1. Cu2Hg0.25Co0.75SnS4 (I-42m, #121), chemically disordered alloy: DFT (r2SCAN) average mercury–sulfur nearest-neighbour (NN) separation 2.54 angstrom, average cobalt–sulfur nearest-neighbour (NN) separation 2.29 angstrom
2. Al0.933Mn0.067Sb (F-43m), random alloy: r2SCAN+rVV10 average aluminum–antimony nearest-neighbour (NN) separation 2.67 angstrom, average manganese–antimony nearest-neighbour (NN) separation 2.68 angstrom
3. V0.5Ir0.5O2 (P4_2/mnm, #136), chemically disordered alloy: r2SCAN+U average vanadium–oxygen nearest-neighbour (NN) separation 1.94 angstrom, average iridium–oxygen nearest-neighbour (NN) separation 1.98 angstrom
4. Co0.733Ru0.267Ga (Pm-3m, #221), chemically disordered alloy: DFT (r2SCAN) average cobalt–gallium nearest-neighbour (NN) separation 2.50 angstrom, average ruthenium–gallium nearest-neighbour (NN) separation 2.54 angstrom
5. AgIn(Te0.375Se0.625)2 (I-42d, #122), chemically disordered alloy: r2SCAN+rVV10 average silver–tellurium nearest-neighbour (NN) separation 2.77 angstrom, average silver–selenium nearest-neighbour (NN) separation 2.65 angstrom, average indium–tellurium nearest-neighbour (NN) separation 2.78 angstrom, average indium–selenium nearest-neighbour (NN) separation 2.61 angstrom
6. Cu2Zn0.5Fe0.5SiS4 (Pmn2_1, #31), chemically disordered alloy: DFT (r2SCAN) average zinc–sulfur nearest-neighbour (NN) separation 2.35 angstrom, average iron–sulfur nearest-neighbour (NN) separation 2.34 angstrom
7. InGaSe (In content 37.5%) (P6_3/mmc, #194), chemically disordered alloy: r2SCAN+rVV10 average In–In nearest-neighbor distance 2.74 angstrom, average indium–gallium nearest-neighbour (NN) separation 2.60 angstrom, average indium–selenium nearest-neighbour (NN) separation 2.63 angstrom, average Ga–Ga nearest-neighbor distance 2.46 angstrom, average gallium–selenium nearest-neighbour (NN) separation 2.47 angstrom
8. Ti0.75Sc0.25Au4 (I4/m, #87), chemically disordered alloy: DFT (r2SCAN) average titanium–gold nearest-neighbour (NN) separation 2.87 angstrom, average scandium–gold nearest-neighbour (NN) separation 2.90 angstrom